Simulation summary

Formula  Symmetry  Theory  Bulk modulus [GPa]
CaZnF4  I41/a, no. 88  DFT (r2SCAN)  78